DFT results

At the PBE level, rhombohedral ordered Rb0.5Li0.5NbO3 [No. 146] shows a calculated smallest direct gap of 4.000 eV.
At the PET-OMAD-S (machine-learned potential) level, tetragonal Hf2SiC [No. 123] shows a lowest optical phonon at the zone centre (negative if imaginary) of -43.89 cm⁻¹.
At the SCAN level, Mn2SiTeO7 [Cm] shows a largest spin moment on one atom of 3.739 μB.
According to HSE06, a sheet of SnCdSSe (ε_biax = -0.8% in plane) (remark: doubtful) has an electron affinity of 3.34 eV.
At the r2SCAN+D3(BJ) level, wurtzite magnesium selenide shows an energy relative to the zinc blende structure of -5.10 meV/atom.
At the optB88-vdW level, Hf2CN [R-3m] (remark: doubtful: it includes the strain energy of another functional's geometry) shows a formation energy of -1.69 eV/atom.
At the PBE level, orthorhombic ZnSnH6 [No. 74] shows a formation energy of 0.33 eV/atom.
According to HSE06@PBE, antifluorite dilithium telluride (-4.5% axial strain in the [001] direction) has a calculated smallest direct gap of 4.001 eV.
At the WC level, fcc elemental ruthenium shows a density of states within about 0.2 eV of the Fermi level of 1.106 states/eV per atom and a mean Fermi velocity of 6.695 10⁵ m/s.
According to PBEsol, rhombohedral Li2Ni3SbO8 [No. 166] ((0001) biaxial strain, ε∥ = +4.5%, ε⊥ = 0) has a density of states within about 0.4 eV of the Fermi level of 0.411 states/eV per atom, a spin polarisation near the Fermi level of 86.35 %, a largest spin moment on one atom of 0.741 μB, an energy relative to the unstrained cell of 32.24 meV/atom and a mean in-plane stress, positive in tension of 10.87 GPa.
According to CHGNet 0.3.0+D3(BJ) (machine-learned potential), orthorhombic ScHO2 [No. 36] (external pressure of 4 GPa) (remark: without LO-TO splitting) has a highest zone-center phonon frequency of 2584 cm-1.
At the PBE level, L12 Pd3Pt [No. 221] shows a bulk modulus of 189 GPa.
At the PET-OMAD-S (machine-learned potential) level, rhombohedral Mg2AsI [No. 160] (remark: without LO-TO splitting) shows a highest zone-center phonon frequency of 341 cm-1.
At the PET-OMat-S (machine-learned potential) level, orthorhombic lead ferrotantalate [No. 25] (+2% equibiaxial strain in (010)) (remark: not the ground state) shows a volume of 13.7 Å³/atom.
At the PBEsol level, cubic PtCu3 [No. 221] shows a density of states within about 0.2 eV of the Fermi level of 0.449 states/eV per atom.
According to PET-MAD-S 1.6 (machine-learned potential), tetragonal ordered Ge0.125Si0.875 [No. 115] (-2% equibiaxial strain in (001)) (remark: without LO-TO splitting) has a highest zone-center phonon frequency of 518 cm-1.